compound, symmetry, functional, remark, result
HfSeS/PdS2 vdW heterojunction, -, HSE06 with r²SCAN's spin-orbit shift, -, calculated band gap of PdS2 2.21 eV; calculated band gap of HfSeS 1.41 eV
CdGeN2, Pna2_1, HSE06, -, calculated minimum vertical gap between the valence and conduction bands 2.27 eV; calculated band gap with SOC 2.26 eV
a-HfSiO4–OsZr interface, -, r²SCAN, a learned potential made the glass; this method failed a lab check: effective work function on HfO₂, effective work function of the metal on the dielectric 3.89 eV
R-3c Ga2O3(01-12) on Pnma LaGaO3(110), -, r²SCAN+rVV10, -, work of separation 1.84 J m⁻²; minimum distance across the interface d_min 1.89 angstrom; interface dipole barrier 0.872 eV
"I4/mmm TiAl3(001) on P4/nmm TmOI(001), fit 2", -, r²SCAN+rVV10 with HSE06 band edges, this method failed a lab check: a barrier's change between two metals on one substrate; 4f levels left out, Schottky barrier to the conduction band 1.00 eV; Schottky barrier to the valence band 3.01 eV
GaSe(0001) [P-6m2]/cubic CaF2(111) stack, -, r²SCAN+rVV10, -, work of separation 0.322 J m⁻²; minimum distance across the interface d_min 3.34 angstrom; interface dipole barrier -0.272 eV
MnN, F-43m, r²SCAN+rVV10, -, calculated energy band gap 0.00 eV
Aurivillius-phase Bi2Nb2O9Pb, Cmc2_1, r²SCAN, -, formation energy -2.17 eV/atom
"hexagonal Zr5Si3(0001)/orthorhombic NiB(111) stack, fit 3", -, r²SCAN+rVV10, -, work of separation 3.53 J m⁻²; minimum distance across the interface d_min 2.07 angstrom; contact potential difference Φ(Zr5Si3) − Φ(NiB) -1.32 eV
InNbO3, Fd-3m, r²SCAN, -, formation energy -2.28 eV/atom
"monoclinic TiO(001)/hexagonal Ru(10-11) stack, fit 4", -, r²SCAN+rVV10, -, work of separation 3.80 J m⁻²; minimum distance across the interface d_min 2.39 angstrom; contact potential difference Φ(TiO) − Φ(Ru) -2.15 eV
"cubic Li2AgSb(100)/cubic InSb(100) stack, fit 2", -, r²SCAN+rVV10, -, work of separation 1.38 J m⁻²; minimum distance across the interface d_min 2.76 angstrom; interface dipole barrier -0.809 eV
hexagonal MoS2(0001) deposited on tetragonal ZnCN2(110), -, r²SCAN+rVV10 with HSE06 band edges, -, VBM of MoS2 relative to ZnCN2 1.69 eV; CBM of MoS2 relative to ZnCN2 -1.78 eV
"orthorhombic TiB(210)/hexagonal WC(10-10) stack, fit 3", -, r²SCAN+rVV10, -, work of separation 4.68 J m⁻²; minimum distance across the interface d_min 1.59 angstrom; contact potential difference Φ(TiB) − Φ(WC) -1.21 eV
Zr/In2AsP(110), -, r²SCAN, -, interfacial energy γ -2.33 J m⁻²
monoclinic NbSb2(10-1)/monoclinic Pt6Si5(001) stack, -, r²SCAN+rVV10, -, work of separation 1.84 J m⁻²; minimum distance across the interface d_min 2.63 angstrom; contact potential difference Φ(NbSb2) − Φ(Pt6Si5) -0.323 eV